Within transition-state theory on HSE06-D3(BJ)//r2SCAN+rVV10, the etch step (*Ge)(*Si)GeF2 + HF(g) → (*Ge)GeF3 + *SiH (HF breaking the Ge-Si back bond; once the site has reacted with 1 HF) on hydrogen-passivated Si0.5Ge0.5(100)-2×1 surface with a single H bonded to every dimer atom (Ge centre, initial d(Ge–F) = 1.75, 1.77 Å, d(Ge–Si) = 2.39 Å, d(Ge–Ge) = 2.43 Å, breaking the bond initially 2.39 Å long, 1.22 nm² cell) (remark: r2SCAN+rVV10 missed its lab check on barriers; one random arrangement of the alloy) is found to have a log10 of the elementary-step rate per free surface site in s⁻¹ from the gas at p = 1 Torr and T = 25 °C of -24.2, a log10 of the elementary-step rate per free surface site in s⁻¹ from the gas at p = 1 Torr and T = 250 °C of -12.5, a log10 of the elementary-step rate per free surface site in s⁻¹ from the gas at p = 1 Torr and T = 600 °C of -6.2, a base-10 logarithm of the first-order rate constant in s⁻¹ for reaction of the adsorbed reactant at 25 °C of -20.3, a base-10 logarithm of the first-order rate constant in s⁻¹ for reaction of the adsorbed reactant at 250 °C of -6.3 and a base-10 logarithm of the first-order rate constant in s⁻¹ for reaction of the adsorbed reactant at 600 °C of 1.2. Within transition-state theory on RPBE//r2SCAN+rVV10, the reaction PH3(g) → PH2* + H* (dissociative adsorption) at the two atoms of one dimer (bare C and bare C) on otherwise H-terminated diamond(001)-(2×1) surface (1.01 nm² supercell) (remark: r2SCAN+rVV10 missed its lab check on barriers; a lower path may exist) is found to have a common logarithm of the barrier-crossing frequency per free site, in s⁻¹, from the gas at 1 Torr and 700 °C of 1.0, a common logarithm of the barrier-crossing frequency per free site, in s⁻¹, from the gas at 1 Torr and 900 °C of 1.5 and a common logarithm of the barrier-crossing frequency per free site, in s⁻¹, from the gas at 1 Torr and 1100 °C of 2.0. The reaction O-InMe2* + N2O → O-InMe(OMe)* + N2 (oxidant's insertion; following O-H* + InMe3 → O-InMe2* + CH4; the grafted In is bonded to one O and one OH of the surface) on hydroxylated bixbyite In2O3(111) with 3.4 bridging OH nm⁻² (cell area 1.78 nm²) was studied in transition-state theory on RPBE//r2SCAN+rVV10 (remark: not checked against measurements), where its common logarithm of the reaction rate in s⁻¹ per open site under 1 Torr of reactant gas at 100 °C equals -24.3, its common logarithm of the reaction rate in s⁻¹ per open site under 1 Torr of reactant gas at 200 °C equals -18.5, its common logarithm of the reaction rate in s⁻¹ per open site under 1 Torr of reactant gas at 300 °C equals -14.6 and its common logarithm of the reaction rate in s⁻¹ per open site under 1 Torr of reactant gas at 400 °C equals -11.9. The reaction O-Si(OEt)3* + NH2 → O-Si(OEt)2(OCHMe)* + NH3 (hydrogen abstraction by a radical; following O-H* + Si(OEt)4 → O-Si(OEt)3* + EtOH; the grafted Si is bonded to one O of the surface) on α-cristobalite SiO2(101) with 4.9 single silanols per nm² (1.63 nm² cell) was studied in transition-state theory on HSE06-D3(BJ)//r2SCAN+rVV10 with a CCSD(T) cluster correction (remark: not checked against measurements; depends by tenths of an eV on whether the radical is hydrogen-bonded; depends on whether the radical takes a hydrogen bond), where its common logarithm of the reaction rate in s⁻¹ per open site under 1 Torr of reactant gas at 100 °C equals -1.3, its common logarithm of the reaction rate in s⁻¹ per open site under 1 Torr of reactant gas at 200 °C equals -0.4, its common logarithm of the reaction rate in s⁻¹ per open site under 1 Torr of reactant gas at 300 °C equals 0.2, its common logarithm of the reaction rate in s⁻¹ per open site under 1 Torr of reactant gas at 400 °C equals 0.7 and its log10 of the first-order rate constant in s⁻¹ for barrier crossing from the adsorbed state at 100 °C equals 5.3. The reaction O-AlMeCl* + O3 → O-AlCl(CH2-OOOH)* (oxidant's insertion; following O-H* + AlMe2Cl → O-AlMeCl* + CH4; the grafted Al is bonded to one O and two OH of the surface) on (0001)-oriented α-Al2O3 with a hydroxylated surface, 15.3 bridge-bonded OH per nm² (1.37 nm² supercell) was studied in transition-state theory on r2SCAN+rVV10 (remark: not checked against measurements; a barrierless path may exist; one determinant describes ozone poorly), where its common logarithm of the barrier-crossing frequency per free site, in s⁻¹, from the gas at 1 Torr and 200 °C equals 4.6, its common logarithm of the barrier-crossing frequency per free site, in s⁻¹, from the gas at 1 Torr and 300 °C equals 4.1, its common logarithm of the barrier-crossing frequency per free site, in s⁻¹, from the gas at 1 Torr and 400 °C equals 3.8, its log₁₀ of the first-order rate constant for reaction from the adsorbed state, in s⁻¹, at 100 °C equals 9.8, its log₁₀ of the first-order rate constant for reaction from the adsorbed state, in s⁻¹, at 200 °C equals 10.4 and its log₁₀ of the first-order rate constant for reaction from the adsorbed state, in s⁻¹, at 300 °C equals 10.7. Within transition-state theory on rev-vdW-DF2//r2SCAN+rVV10, the etch step (*Ge)2(*GeH)Ge(OH) + HF(g) → (*Ge)2(*GeH)GeF + H2O(g) (HF replacing OH) on Ge(100)-(2×1), with one OH and one H on each dimer, and every OH on the same side of the row (at the Ge that starts bonded to O at 1.80, Ge at 2.44, Ge at 2.45 and Ge at 2.52 Å, whose 1.80 Å bond breaks, 1.28 nm² cell) (remark: r2SCAN+rVV10 missed its lab check on barriers) is found to have a log10 of the elementary-step rate per free surface site in s⁻¹ from the gas at p = 1 Torr and T = 250 °C of 4.4, a log10 of the elementary-step rate per free surface site in s⁻¹ from the gas at p = 1 Torr and T = 600 °C of 3.4, a base-10 logarithm of the first-order rate constant in s⁻¹ for reaction of the adsorbed reactant at 25 °C of 3.8, a base-10 logarithm of the first-order rate constant in s⁻¹ for reaction of the adsorbed reactant at 250 °C of 7.3 and a base-10 logarithm of the first-order rate constant in s⁻¹ for reaction of the adsorbed reactant at 600 °C of 9.2. Within transition-state theory on rev-vdW-DF2//r2SCAN+rVV10, the reaction Ge2H6(g) → Ge2H5* + H* (dissociative adsorption; Ge2H5 goes to the Ge atom and H to the Sn atom) at the two atoms of one dimer (bare Ge and bare Sn) on otherwise hydrogen-covered germanium (001)-(2×1) surface (2.56 nm² supercell) (remark: r2SCAN+rVV10 missed its lab check on barriers) is found to have a common logarithm of the barrier-crossing frequency per free site, in s⁻¹, from the gas at 1 Torr and 300 °C of -1.6, a common logarithm of the barrier-crossing frequency per free site, in s⁻¹, from the gas at 1 Torr and 400 °C of -1.1, a common logarithm of the barrier-crossing frequency per free site, in s⁻¹, from the gas at 1 Torr and 500 °C of -0.7, a log₁₀ of the first-order rate constant for reaction from the adsorbed state, in s⁻¹, at 300 °C of 5.7, a log₁₀ of the first-order rate constant for reaction from the adsorbed state, in s⁻¹, at 400 °C of 6.7 and a log₁₀ of the first-order rate constant for reaction from the adsorbed state, in s⁻¹, at 500 °C of 7.5. Within transition-state theory on rev-vdW-DF2//r2SCAN+rVV10, the reaction B2H6(g) → BH3* + BH3* (dissociative adsorption; the two halves go to opposite ends of two neighbouring dimers) at whichever two nearby dimer atoms give the lowest path (bare Si and bare Si) on clean Si(001)-2×1 (2.36 nm² cell) (remark: r2SCAN+rVV10 missed its lab check on barriers) is found to have a common logarithm of the barrier-crossing frequency per free site, in s⁻¹, from the gas at 1 Torr and 400 °C of 4.2, a common logarithm of the barrier-crossing frequency per free site, in s⁻¹, from the gas at 1 Torr and 600 °C of 3.8, a common logarithm of the barrier-crossing frequency per free site, in s⁻¹, from the gas at 1 Torr and 800 °C of 3.6 and a common logarithm of the barrier-crossing frequency per free site, in s⁻¹, from the gas at 1 Torr and 1000 °C of 3.5. Within transition-state theory on r2SCAN+rVV10, the etch step F(g) → F (on its neighbour Si), with the surface's C-Si parted (the first reaction of F• near the C-Si back bond of (*Si)3CF) on fully F-passivated 4H-SiC(000-1) surface, with one F bonded to every outermost C atom (0.98 nm² supercell) (remark: this method missed its lab check on barriers; another bond may react more easily; on the hexagonally stacked one of this polytype's two terraces; semilocal DFT tends to lower or remove radicals' barriers) is found to have a log10 of the gas-surface reaction rate per open site in s⁻¹ at 1 Torr and 25 °C, gas phase as the initial state of 5.0, a log10 of the gas-surface reaction rate per open site in s⁻¹ at 1 Torr and 250 °C, gas phase as the initial state of 4.7, a log10 of the gas-surface reaction rate per open site in s⁻¹ at 1 Torr and 600 °C, gas phase as the initial state of 4.6 and a log10 of the first-order rate constant in s⁻¹ for reaction of the adsorbed reactant at 25 °C of 11.0. Within transition-state theory on rev-vdW-DF2//r2SCAN+rVV10, the reaction Si2H6(g) → SiH3* + SiH3* (dissociative adsorption; SiH3 goes to the In adatom and SiH3 to the In rest atom) at an adatom and the nearest rest atom (bare In and bare In) on clean InN(0001)-2×2 with In adatoms (1.30 nm² cell) (remark: r2SCAN+rVV10 missed its lab check on barriers; a lower path may exist; its electronic state is in doubt) is found to have a common logarithm of the barrier-crossing frequency per free site, in s⁻¹, from the gas at 1 Torr and 400 °C of -1.3, a common logarithm of the barrier-crossing frequency per free site, in s⁻¹, from the gas at 1 Torr and 550 °C of -0.5 and a common logarithm of the barrier-crossing frequency per free site, in s⁻¹, from the gas at 1 Torr and 700 °C of 0.0. Within transition-state theory on rev-vdW-DF2//r2SCAN+rVV10, the etch step (*NH)2(*O)SiF + H2O(g) → (*NH)2SiF(OH) + *OH (H2O breaking the Si-O back bond) on amorphous Si2N2O with 1.7 NH2, 3.4 OH and 3.4 NH per nm² (at the Si that starts bonded to F at 1.59, O at 1.64, N at 1.69 and N at 1.71 Å, whose 1.64 Å bond breaks, 1.18 nm² cell) (remark: r2SCAN+rVV10 missed its lab check on barriers; a lower path may exist; its edge-sharing tetrahedra may be unusually reactive; one patch of a glass that a learned potential made; one site of one small amorphous model; the surface is metastable, as it has a lower form) is found to have a log10 of the elementary-step rate per free surface site in s⁻¹ from the gas at p = 1 Torr and T = 25 °C of -19.4, a log10 of the elementary-step rate per free surface site in s⁻¹ from the gas at p = 1 Torr and T = 250 °C of -10.2, a log10 of the elementary-step rate per free surface site in s⁻¹ from the gas at p = 1 Torr and T = 600 °C of -5.1, a base-10 logarithm of the first-order rate constant in s⁻¹ for reaction of the adsorbed reactant at 25 °C of -15.8, a base-10 logarithm of the first-order rate constant in s⁻¹ for reaction of the adsorbed reactant at 250 °C of -3.6 and a base-10 logarithm of the first-order rate constant in s⁻¹ for reaction of the adsorbed reactant at 600 °C of 3.0. The reaction H2S(g) → SH* + H* (dissociative adsorption; SH goes to the In atom and H to the As atom) at two bonded surface atoms (bare In and bare As) on bare InAs(110) surface (1.57 nm² supercell) was studied in transition-state theory on r2SCAN+rVV10 (remark: this method missed its lab check on barriers), where its common logarithm of the barrier-crossing frequency per free site, in s⁻¹, from the gas at 1 Torr and 400 °C equals 1.1, its common logarithm of the barrier-crossing frequency per free site, in s⁻¹, from the gas at 1 Torr and 550 °C equals 1.4, its common logarithm of the barrier-crossing frequency per free site, in s⁻¹, from the gas at 1 Torr and 700 °C equals 1.7, its log₁₀ of the first-order rate constant for reaction from the adsorbed state, in s⁻¹, at 400 °C equals 6.0, its log₁₀ of the first-order rate constant for reaction from the adsorbed state, in s⁻¹, at 550 °C equals 7.3 and its log₁₀ of the first-order rate constant for reaction from the adsorbed state, in s⁻¹, at 700 °C equals 8.1. The etch step CH2F2(g) → CH2F (on 1 O and 1 Sn) + F (on 1 Sn) (CH2F2 breaking its C-F bond) on clean rutile SnO2(110) surface (cell area 1.29 nm²) was studied in transition-state theory on rev-vdW-DF2//r2SCAN+rVV10 (remark: not checked against measurements; sensitive to the slab's thickness), where its log10 of the elementary-step rate per free surface site in s⁻¹ from the gas at p = 1 Torr and T = 25 °C equals -5.2, its log10 of the elementary-step rate per free surface site in s⁻¹ from the gas at p = 1 Torr and T = 250 °C equals -2.6, its log10 of the elementary-step rate per free surface site in s⁻¹ from the gas at p = 1 Torr and T = 600 °C equals -0.9, its base-10 logarithm of the first-order rate constant in s⁻¹ for reaction of the adsorbed reactant at 25 °C equals -4.9, its base-10 logarithm of the first-order rate constant in s⁻¹ for reaction of the adsorbed reactant at 250 °C equals 2.5 and its base-10 logarithm of the first-order rate constant in s⁻¹ for reaction of the adsorbed reactant at 600 °C equals 6.5. Within transition-state theory on HSE06-D3(BJ)//r2SCAN+rVV10, the reaction S-H* + WF6 → S-WF5* + HF (first ligand exchange) on sphalerite-type ZnS(110) carrying one H2S per surface Zn atom, one in three dissociated to SH and H (1.22 nm² supercell) (remark: r2SCAN+rVV10 missed its lab check on barriers; the reference surface relaxed to a lower form) is found to have a common logarithm of the barrier-crossing frequency per free site, in s⁻¹, from the gas at 1 Torr and 100 °C of -8.0, a common logarithm of the barrier-crossing frequency per free site, in s⁻¹, from the gas at 1 Torr and 200 °C of -6.2, a common logarithm of the barrier-crossing frequency per free site, in s⁻¹, from the gas at 1 Torr and 300 °C of -5.0, a common logarithm of the barrier-crossing frequency per free site, in s⁻¹, from the gas at 1 Torr and 400 °C of -4.1, a log₁₀ of the first-order rate constant for reaction from the adsorbed state, in s⁻¹, at 100 °C of 0.5 and a log₁₀ of the first-order rate constant for reaction from the adsorbed state, in s⁻¹, at 200 °C of 3.1. Within transition-state theory on r2SCAN+rVV10, the reaction PH3(g) → PH2* + H* (dissociative adsorption; PH2 goes to the Al rest atom and H to the Al adatom) at an adatom and the nearest rest atom (bare Al and bare Al) on clean AlN(0001) (2×2) Al-adatom surface (cell area 1.00 nm²) (remark: this method missed its lab check on barriers; a lower path may exist; one fragment hasn't reached its own site) is found to have a common logarithm of the reaction rate in s⁻¹ per open site under 1 Torr of reactant gas at 1350 °C of 4.6, a common logarithm of the reaction rate in s⁻¹ per open site under 1 Torr of reactant gas at 1600 °C of 4.4, a log10 of the first-order rate constant in s⁻¹ for barrier crossing from the adsorbed state at 1100 °C of 11.1, a log10 of the first-order rate constant in s⁻¹ for barrier crossing from the adsorbed state at 1350 °C of 11.4 and a log10 of the first-order rate constant in s⁻¹ for barrier crossing from the adsorbed state at 1600 °C of 11.7. The ligand transfer Cl* + CF3COOH → CF3COO* + HCl, which hands CF3COO to a top Hf atom (originally bonded to 4 O and 3 Cl) on Cl-covered monoclinic HfO2(-111), 9.2 Cl atoms/nm² (1.31 nm² supercell) was studied in transition-state theory on rev-vdW-DF2//r2SCAN+rVV10 (remark: r2SCAN+rVV10 missed its lab check on barriers; a lower path may exist; includes the strain of a crowded layer), where its log10 of the gas-surface reaction rate per open site in s⁻¹ at 1 Torr and 150 °C, gas phase as the initial state equals -9.7, its log10 of the gas-surface reaction rate per open site in s⁻¹ at 1 Torr and 250 °C, gas phase as the initial state equals -7.8, its log10 of the gas-surface reaction rate per open site in s⁻¹ at 1 Torr and 350 °C, gas phase as the initial state equals -6.6, its log10 of the first-order rate constant in s⁻¹ for reaction of the adsorbed reactant at 150 °C equals -2.7, its log10 of the first-order rate constant in s⁻¹ for reaction of the adsorbed reactant at 250 °C equals 0.0 and its log10 of the first-order rate constant in s⁻¹ for reaction of the adsorbed reactant at 350 °C equals 1.9. Within transition-state theory on RPBE//r2SCAN+rVV10, the ligand transfer F* + PCl3 → Cl* + PFCl2, which hands Cl to a top Zn atom (originally bonded to 4 F and 1 O) on fluorinated wurtzite ZnO(10-10) with 11.9 F/nm² (1.34 nm² supercell) (remark: r2SCAN+rVV10 missed its lab check on barriers; a higher saddle may lie on the way; the barrier may be largely the molecule's release from another site; the surface is metastable, as it has a lower form) is found to have a log10 of the gas-surface reaction rate per open site in s⁻¹ at 1 Torr and 150 °C, gas phase as the initial state of -15.8, a log10 of the gas-surface reaction rate per open site in s⁻¹ at 1 Torr and 250 °C, gas phase as the initial state of -12.6 and a log10 of the gas-surface reaction rate per open site in s⁻¹ at 1 Torr and 350 °C, gas phase as the initial state of -10.5. The ligand transfer F* + SiCl4 → Cl* + SiFCl3, which hands Cl to a top In atom (originally bonded to 6 F; already with 1 Cl in place of as many F) on InF3(01-12) (1.17 nm² supercell) was studied in transition-state theory on r2SCAN+rVV10 (remark: this method missed its lab check on barriers; a lower path may exist), where its log10 of the gas-surface reaction rate per open site in s⁻¹ at 1 Torr and 150 °C, gas phase as the initial state equals -1.4, its log10 of the gas-surface reaction rate per open site in s⁻¹ at 1 Torr and 250 °C, gas phase as the initial state equals -0.8, its log10 of the gas-surface reaction rate per open site in s⁻¹ at 1 Torr and 350 °C, gas phase as the initial state equals -0.5, its log10 of the first-order rate constant in s⁻¹ for reaction of the adsorbed reactant at 150 °C equals 4.5, its log10 of the first-order rate constant in s⁻¹ for reaction of the adsorbed reactant at 250 °C equals 6.0 and its log10 of the first-order rate constant in s⁻¹ for reaction of the adsorbed reactant at 350 °C equals 7.0. Within transition-state theory on HSE06-D3(BJ)//r2SCAN+rVV10, the etch step SOCl2(g) → Cl (on 1 Mg) + SOCl (on 2 Mg and 1 O), with the surface's Mg-O parted (SOCl2 breaking its S-Cl bond) on MgO(100) (clean surface) (cell area 1.41 nm²) (remark: not checked against measurements; a lower path may exist) is found to have a log10 of the elementary-step rate per free surface site in s⁻¹ from the gas at p = 1 Torr and T = 250 °C of 1.2, a log10 of the elementary-step rate per free surface site in s⁻¹ from the gas at p = 1 Torr and T = 600 °C of 1.1, a base-10 logarithm of the first-order rate constant in s⁻¹ for reaction of the adsorbed reactant at 25 °C of -0.4, a base-10 logarithm of the first-order rate constant in s⁻¹ for reaction of the adsorbed reactant at 250 °C of 5.0 and a base-10 logarithm of the first-order rate constant in s⁻¹ for reaction of the adsorbed reactant at 600 °C of 7.9. The reaction N-SiH(NMe2)2* + NH2 → N-SiH(NH2)(NMe2)* + NMe2 (ligand's substitution by a radical; following N-H* + SiH(NMe2)3 → N-SiH(NMe2)2* + HNMe2; the grafted Si is bonded to one NH of the surface) on β-Si3N4(0001) with mixed NH2 (6.0 per nm²) and NH (6.0 per nm²) termination (1.50 nm² supercell) was studied in transition-state theory on HSE06-D3(BJ)//r2SCAN+rVV10 with a ωB97M-V cluster correction (remark: not checked against measurements; a barrierless path may exist), where its common logarithm of the barrier-crossing frequency per free site, in s⁻¹, from the gas at 1 Torr and 100 °C equals -0.9, its common logarithm of the barrier-crossing frequency per free site, in s⁻¹, from the gas at 1 Torr and 200 °C equals -0.3, its common logarithm of the barrier-crossing frequency per free site, in s⁻¹, from the gas at 1 Torr and 300 °C equals 0.1 and its common logarithm of the barrier-crossing frequency per free site, in s⁻¹, from the gas at 1 Torr and 400 °C equals 0.4. Within transition-state theory on rev-vdW-DF2//r2SCAN+rVV10, the reaction H2(g) + Cl* → H* + HCl(g) (exchange with a surface group; the molecule's H atom bonds to the surface group's Cl atom, and the rest of the molecule stays on the surface) at a surface In atom on otherwise clean InP(001)-2×4 with mixed dimers (a neighbouring P bears H, 2.77 nm² cell) (remark: not checked against measurements) is found to have a common logarithm of the barrier-crossing frequency per free site, in s⁻¹, from the gas at 1 Torr and 400 °C of -5.8, a common logarithm of the barrier-crossing frequency per free site, in s⁻¹, from the gas at 1 Torr and 550 °C of -4.0 and a common logarithm of the barrier-crossing frequency per free site, in s⁻¹, from the gas at 1 Torr and 700 °C of -2.7. The etch step SF6(g) → 3 F (each on 1 Ta) + SF3 (near the surface, with no covalent bond to it), where the SF3 is held as a cation (SF6 breaking its S-F bond) on bare θ-TaN(0001), Ta-terminated (0.89 nm² supercell) was studied in transition-state theory on RPBE//r2SCAN+rVV10 (remark: not checked against measurements; its electronic state is in doubt; the surface is metastable, as it has a lower form), where its log10 of the gas-surface reaction rate per open site in s⁻¹ at 1 Torr and 250 °C, gas phase as the initial state equals -0.3 and its log10 of the gas-surface reaction rate per open site in s⁻¹ at 1 Torr and 600 °C, gas phase as the initial state equals 1.4. Within transition-state theory on RPBE//r2SCAN+rVV10, the etch step HCl(g) → Cl (on 1 W) + H (on 1 O) (HCl splitting its H-Cl bond, starting over W and O) on uncovered monoclinic WO3 (001) (1.08 nm² supercell) (remark: not checked against measurements) is found to have a log10 of the gas-surface reaction rate per open site in s⁻¹ at 1 Torr and 600 °C, gas phase as the initial state of 0.7. Within transition-state theory on rev-vdW-DF2//r2SCAN+rVV10, the etch step *GaF + HF(g) → *GaF-F + H (on 1 Sb), where F is shared with Ga (HF splitting its H-F bond; once the site has reacted with 1 HF) on bare GaSb(110) (1.58 nm² cell) (remark: not checked against measurements) is found to have a log10 of the elementary-step rate per free surface site in s⁻¹ from the gas at p = 1 Torr and T = 250 °C of 3.5, a log10 of the elementary-step rate per free surface site in s⁻¹ from the gas at p = 1 Torr and T = 600 °C of 3.2, a base-10 logarithm of the first-order rate constant in s⁻¹ for reaction of the adsorbed reactant at 25 °C of 2.5, a base-10 logarithm of the first-order rate constant in s⁻¹ for reaction of the adsorbed reactant at 250 °C of 6.9 and a base-10 logarithm of the first-order rate constant in s⁻¹ for reaction of the adsorbed reactant at 600 °C of 9.4.